We ran harmonic transition-state theory on optB88-vdW//rev-vdW-DF2 on the reaction Al(CH2CHCH2)(N(CH3)2)2* → Al(N(CH3)2)2* + CH2CHCH2* on Al-terminated Ni2Al3(10-11) (remark: the same calculation in rev-vdW-DF2 missed its lab check on barriers; the barrier may be too low, as DFT didn't follow the whole path; the barrier may be far too high, as the path may not begin at the reactant's lowest pose) and found that its log10 of the forward rate constant in s⁻¹ (200 °C) is 6.9, its log10 of the forward rate constant in s⁻¹ (300 °C) is 8.2, its log10 of the forward rate constant in s⁻¹ (400 °C) is 9.0, its log10 of the backward rate constant in s⁻¹ (300 °C, per site at unit coverages) is 4.3 and its log10 of the reaction probability per collision from the gas (300 °C) is 0.0. When a Fe interstitial in c-BN (net charge -1, 1 unpaired e⁻, 1E20 defects/cc, free-carrier scattering omitted) is calculated with PBEsol (partly with r²SCAN force constants) + T-matrix and Boltzmann transport (remark: the same calculation in r2SCAN missed its lab check on dopants that give free carriers; the defect's scattering is probably a little low; leaves out scattering by the defect's spin or reorientation; from a small supercell, whose images affect the defect strongly; sensitive to a small gap between the defect's levels), the mean phonon-defect scattering rate (3 THz) is 13 ns⁻¹, the mean phonon-defect scattering rate (4 THz) is 91 ns⁻¹, the mean phonon-defect scattering rate (6 THz) is 340 ns⁻¹, the mean phonon-defect scattering rate (8 THz) is 250 ns⁻¹, the mean phonon-defect scattering rate (12 THz) is 250 ns⁻¹ and the mean phonon-defect scattering rate (16 THz) is 210 ns⁻¹. When the [Cr(C6H5O2)(H2O)4]2+ cation in aqueous media (octahedral, quartet, ligand bound by 1 phenolic O and 1 phenolic OH, protonated at coordinated phenolic O; ligand, in any protonation state: catecholate) is calculated with ωB97M-V/SMD//B3LYP-D4 with no outer waters, the intrinsic atomic orbital charge on Cr is 1.58 e, the intrinsic atomic orbital charge on the catecholate ligand is -0.38 e, the mean intrinsic atomic orbital charge per water ligand is 0.20 e, the intrinsic atomic orbital charge on the most positive H is 0.456 e and the spin population on Cr is 2.91. We ran collision-limit rate theory on r²SCAN-D4//ωB97X-D3(BJ) on the gas-phase ligand exchange NiH(tmeda)Cl + AlH3 → NiH2(tmeda) + AlH2Cl (tmeda: tetramethylethylenediamine) (remark: not checked against measurements; no saddle was found, and the real rate may be far lower; a ground state's spin is unsure; needs a change of spin, so may be far slower; the pair may be trapped as a complex) and found that its log10 of an upper bound on the rate constant in cm³ molecule⁻¹ s⁻¹ (100 °C, triplet path, high-pressure limit) is -9.4, its log10 of an upper bound on the rate constant in cm³ molecule⁻¹ s⁻¹ (200 °C, triplet path, high-pressure limit) is -9.3, its log10 of an upper bound on the rate constant in cm³ molecule⁻¹ s⁻¹ (300 °C, triplet path, high-pressure limit) is -9.3 and its log10 of an upper bound on the rate constant in cm³ molecule⁻¹ s⁻¹ (400 °C, triplet path, high-pressure limit) is -9.2. We ran HSE06 + transition-state theory with a kT/h prefactor on an O monovacancy near the interface of ZnO(11-20) capped with amorphous Al2O3 (5.3 Å into the amorphous Al2O3 from interface 1, total charge 0, reaction: the O vacancy + H2 → 2 H on its cations) (remark: one path at one site in one model; not checked against measurements) and found that its log10 of the zero-point-corrected forward rate per second (at 125 °C) is 4.2, its log10 of the zero-point-corrected forward rate per second (at 400 °C) is 8.0, its log10 of the zero-point-corrected reverse rate per second (at 125 °C) is -9.0 and its log10 of the zero-point-corrected reverse rate per second (at 400 °C) is 0.2. We ran r²SCAN+rVV10 with HSE06 band edges + a polaron self-interaction correction on Y on Cd's site in Mg3CdTe4 (P-43m) (an ordered alloy) (remark: spin-orbit coupling matters here, and is left out; less sure for a partly filled d or f shell; the host's gap may be too narrow; this method missed its lab check) and found that its transition level above valence band (+1/0) is 2.58 eV and its transition level below conduction band (+1/0) is 0.18 eV. When an Ag dopant on a Ga site in β-Ga2O3 (charge -1, spin 1/2, on the Ga site with 6 O at a mean 2.00 Å, about C1 symmetry, nucleus: O with 3 Ga at 1.85 to 2.07 Å and 1 Ag at 2.14 Å, 2.14 Å from the atom with the most spin) is calculated with r²SCAN on HSE06 geometries, the quadrupole coupling eQVzz/h of ¹⁷O is -2.03 MHz and the net spin on the atom (in its Voronoi cell) is 0.135 electrons. We ran HSE06-D3(BJ)//r²SCAN+rVV10 on the reaction AsH3(g) + Cl* → AsH2* + HCl(g) (exchange with a surface group; the molecule's H atom bonds to the surface group's Cl atom, and the rest of the molecule stays on the surface) at a surface Al atom on otherwise uncovered AlAs(110) (an adjacent As capped with H, A_cell = 1.36 nm²) (remark: its k-points omit Γ, so the gap may be too wide; the saddle may be that of another motion) and found that its calculated gap of the thin slab with its surface states (at the transition state) is 2.26 eV. When a complex of a Ga dopant on a Hf site and an Y dopant on a Zr site in ordered Hf0.5Zr0.5O2 (Pc) (polar orthorhombic phase, Hf and Zr in alternate (001) planes, charge -1, spin 1/2, about C1 symmetry, nucleus: Y with 8 O at 2.13 to 3.05 Å, part of the defect, 2.42 Å from the atom with the most spin) is calculated with hybrid DFT (HSE06) (remark: this charge is never the stable one; the isotropic part lacks core polarization), the principal ⁸⁹Y hyperfine value (smallest in size) is 0.49 MHz, the principal ⁸⁹Y hyperfine value (middle in size) is 1.90 MHz and the principal ⁸⁹Y hyperfine value (largest in size) is 2.03 MHz. We ran hybrid DFT (HSE06) on a complex of C on the Si site and a N dopant on a C site in 4H-SiC (P6_3mc) (4H polytype, charge 0, spin 1/2, on the hexagonal site of C and the quasi-cubic site of Si, about Cs symmetry, nucleus: Si with 4 C at 1.88 to 1.94 Å, 3.05 Å from the atom with the most spin, mean of 2 alike) (remark: the isotropic part lacks core polarization) and found that its isotropic ²⁹Si hyperfine coupling a is -19.9 MHz and its axial ²⁹Si hyperfine coupling b (A∥ = a + 2b) is -1.97 MHz. We ran rev-vdW-DF2 on the band of the scissor of BH2 bonded to Si (one mode per cell) at the reacting site after the step BH3(g) → BH2* + H* (at two neighbouring top atoms (bare Si and bare Si)) on Si(111) slab with H atoms on the remaining surface sites (cell covering 1.2 square nanometres) (remark: not checked against measurements; the product may have lower forms) and found that its infrared intensity (per cell, field normal to the surface) is 9.2 km/mol. We ran DFT (r2SCAN) on B at the coincidence interface of Cu(111) with Ta-terminated trigonal Ta2N(0001) (most stable site, one solute atom per 0.72 nm², matched at 13:9 surface cells, rotated by 13.9°, Ta2N strained by -1.2% and -1.2%) (remark: an idealized interface, with no sites tried inside the Ta2N) and found that its shortest B-Cu distance from the solute is 2.19 Å, its shortest B-Ta distance from the solute is 2.29 Å, its Bader charge of the B solute is -0.53 e and its Voronoi volume of the B solute is 9.6 Å³. When the reaction Sn-O + H2O → Sn-OH + H-O of one molecule with one Sn-O bond in a-ZnSnO3 (at one 2.13 Å bond picked as typical, with the attacked Sn bonded to 6 O, and the leaving O to 1 Zn and 2 Sn at angles of 102° and 134° to the bond, before the molecule comes) is calculated with r²SCAN+rVV10 (remark: a learned potential made the glass), the Bader charge of the attacked Sn is 2.53 e and the Bader charge of the leaving O is -1.28 e. We ran r²SCAN+rVV10 on the reaction Si-O + HCl → Si-Cl + H-O of one molecule with one Si-O bond in BSG (Si30B8O72, B:Si = 4:15) (one site selected for a low-lying product, d(Si–O) = 1.63 Å, ∠Si–O–B = 137°, attacked Si with 4 O neighbors, leaving O with 1 B and 1 Si) (remark: this method missed its lab check on reaction energies; the glass is a bond-switching model) and found that its reaction energy (from the free gas and the empty glass, negative if favourable) is -0.38 eV. We ran HISS on a complex of a B dopant on a Si site and an O dopant on a N site in β-Si3N4 (P6_3/m) (nitrogen site having 3 silicon neighbours, mean distance 1.74 Å, excess of spin-up over spin-down worth 1 μB at charge -1 and 0 μB at charge -2, charge -1 relaxed to a metastable form) (remark: one charge is never the lowest (negative U); the pair isn't bound at some charges; from an extrapolated curve; such barriers missed their lab check, and real ones can be far lower) and found that its classical capture barrier from the configuration-coordinate curves (hole capture at charge -2) is 1.60 eV. When Zn on Al's site next to a vacancy of N in wurtzite AlN (P63mc) (charge -1, spin 1/2, about Cs symmetry, nucleus: N with 4 Al at 1.87 to 1.91 Å, 4.84 Å from the atom with the most spin, mean of 2 alike) is calculated with DD-PBE0 on HSE06 geometries, the isotropic ¹⁴N hyperfine coupling a is 17.6 MHz, the axial ¹⁴N hyperfine coupling b (A∥ = a + 2b) is 1.63 MHz, the quadrupole coupling eQVzz/h of ¹⁴N is 0.14 MHz and the net spin on the atom (in its Voronoi cell) is 0.040 electrons. We ran DFT (r2SCAN) on an O atom (bonded to 3 Ga and 1 Zn; to 3 Ga without the defect; 2.77 Å from the defect) at an O vacancy with one H 2.9 Å away (charge -1; as H on metal; the missing O was bonded to 3 Ga; the metals nearest to the vacant site are Ga at 1.5 Å, Ga at 1.6 Å, Ga at 2.1 Å, Ga at 3.1 Å and Ga at 3.5 Å) in a-Ga-Zn-O (cation ratio Ga:Zn = 5:1) (remark: not checked against measurements; a learned potential made the glass; metals trap two of the electrons; without the cell's charged background, about 0.2 eV higher per unit of positive charge; with the core hole its sign may differ) and found that its initial-state O 1s binding-energy shift (relative to its element's mean in the defect-free film) is 0.39 eV and its initial-state O 1s binding-energy shift (relative to the same atom without the defect) is 0.11 eV. We ran DFT (r2SCAN) on a Ca dopant on a Zn site in ordered Mg0.125Zn0.875Se (F-43m) (ordered compound, not a random alloy, Wyckoff site 4b, 4 × Se at d_avg = 2.47 Å) and found that its Bader charge of the Ca atom (defect charge 0) is 1.48 e. We ran TASK on r²SCAN+rVV10 geometries on a shorted capacitor of polar (Pca21) Hf0.5Zr0.5O2 (001) on Ti-ended TiN(111) and under Au(111) (8 cation planes thick, ordered alloy, rock-salt TiN and fcc Au strained to fit the film, abrupt single-domain model, polarization counted from cubic fluorite, polarized toward the top interface) (remark: the same calculation in HSE06 missed its lab check; an electrode reconstructed) and found that its electron barrier (interface that the polarization points away from) is 1.56 eV, its electron barrier (interface that the polarization points toward) is 3.94 eV, its hole barrier (interface that the polarization points away from) is 3.87 eV and its hole barrier (interface that the polarization points toward) is 1.49 eV. When a surface Ti atom (bonded to 5 N, and to N of the adsorbate; 0.1 Å below the adsorbate-free surface's top heavy atom) beside intact adsorbed HNEtMe on bare TiN (100) substrate (adsorption density 0.86 nm⁻²) is calculated with r²SCAN ΔSCF on r²SCAN+rVV10 geometries (remark: its lab check passed, but had no case like this), the core-level Ti 2p3/2 binding-energy shift (relative to the substrate's own line) is 0.17 eV, the initial-state part of the Ti 2p3/2 shift (relative to the substrate's own line) is 0.26 eV and the final-state (screening) part of the Ti 2p3/2 shift (relative to the substrate's own line) is -0.09 eV. We ran DFT (r2SCAN) on B at the Σ13 (431)[-111] symmetric tilt grain boundary in bcc W (one impurity atom per 1.02 nm²) (remark: this method missed its lab check) and found that its segregation energy from an interstitial site in bulk W (negative if bound) (most stable site) is -3.31 eV. When an O vacancy with added 2 H near the interface of SiO2 on Si0.75Ge0.25(001) strained to Si (0.3 Å into the Si0.75Ge0.25 from interface 1) is calculated with HISS (remark: one site in one model; a metastable level in HSE06; the same calculation in HSE06 missed its lab check), the transition level above valence band of Si0.75Ge0.25 (+2/+1) is 0.40 eV. When Cl hopping between interstitial positions in GaP (path: the lowest for long-range travel, charge -1) is calculated with DFT (r2SCAN) (remark: a rival form or path lies close; not checked against measurements), the lowest principal value of the saddle's elastic dipole less the ground state's orientation average (positive if it expands the crystal) is -5.9 eV, the middle principal value of the saddle's elastic dipole less the ground state's orientation average (positive if it expands the crystal) is -3.2 eV and the highest principal value of the saddle's elastic dipole less the ground state's orientation average (positive if it expands the crystal) is 11.2 eV. We ran rev-vdW-DF2 on r²SCAN+rVV10 geometries on isolated Ca atom on defective free-standing ML 1T-TiS2 (one V_S, upper S sublayer) (remark: not checked against measurements) and found that its barrier to pass through the sheet from where it lands (from above) is 2.01 eV and its barrier to pass through the sheet from where it lands (from below) is 2.49 eV. When HNMe2 adsorbed on Ge(111), with one Cl on each top Ge atom (molecularly adsorbed at 0.80 per nm²) is calculated with r²SCAN+rVV10 (remark: not checked against measurements; the gap nearly closes, so it's sensitive to the cell and method), the adsorption energy (negative if bound) is -0.26 eV. When solute Nb atoms in WN (Pm-3m) (chemical-potential range limited by precipitation of the pure elements or by vacancies forming spontaneously, without other compounds as competing phases) is calculated with PBEsol on r²SCAN geometries (remark: not checked against measurements; this route is in doubt), the equilibrium activation energy of diffusion as an interstitial, from its most stable site (W-rich) is 7.04 eV and the equilibrium activation energy of diffusion as an interstitial, from its most stable site (N-rich) is 7.81 eV. When a Ga vacancy near the interface between HfO2 and GaN(0001) (0.9 Å into GaN from interface 1, Ga-polarity (0001) face of GaN touching HfO2, 3 bonds to N and 1 to O) is calculated with TASK (remark: one site in one model; the same calculation in HSE06 missed its lab check), the transition level above valence band of GaN (-2/-3) is 1.55 eV. We ran DFT (r2SCAN) on an interstitial Ir in PSG, P/Si = 0.125 (lowest-energy site per supercell, averaged over supercells) (remark: not checked against measurements; the glass is a bond-switching model) and found that its transition level above valence band (+2/+1) is 1.34 eV, its transition level above valence band (+1/0) is 1.87 eV and its transition level above valence band (0/-1) is 4.19 eV. When an ordered monolayer of the carboxylic acid C11H5F17O2 (R-COOH → RCOO* + ½ H2, R = 1H,1H,2H,2H-perfluorodecyl) on bare Re(0001) (3.05 molecules per nm², 1 per cell) is calculated with rev-vdW-DF2 (remark: this kind of calculation missed its lab check; such changes were mostly too negative), the change in work function on coating is 0.18 eV. We ran rev-vdW-DF2 on the elementary step HCOOH* → COOH* + H* on the Ru(0001) surface precovered by 3.1 Me-amd nm⁻² (1.59 nm² cell, Me-amd: N,N'-dimethylacetamidinate) (remark: not checked against measurements) and found that its reaction energy (each species adsorbed separately) is -0.87 eV. When an O vacancy with added H near the interface of Al2O3 on As-terminated In0.5Ga0.5As(001) (1.0 Å into the amorphous Al2O3 from interface 1, the upper As-terminated (001) face of In0.5Ga0.5As against Al2O3) is calculated with hybrid DFT (HSE06) (remark: one site in one model; includes a wider rearrangement of the stack; not checked against measurements), the binding energy (positive if bound) relative to interstitial H 5.0 Å into the amorphous Al2O3 (Fermi level at the VBM of In0.5Ga0.5As) is -0.05 eV, the binding energy (positive if bound) relative to interstitial H 5.0 Å into the amorphous Al2O3 (Fermi level at mid-gap of In0.5Ga0.5As) is -0.57 eV and the binding energy (positive if bound) relative to interstitial H 5.0 Å into the amorphous Al2O3 (Fermi level at the CBM of In0.5Ga0.5As) is -1.00 eV. We ran optB88-vdW//rev-vdW-DF2 on the dissociation of adsorbed SiF3I into adsorbed SiF3 and I on the Co/Si-terminated CoSi2(110) surface (remark: not checked against measurements) and found that its reaction energy (each species adsorbed separately) is -1.10 eV.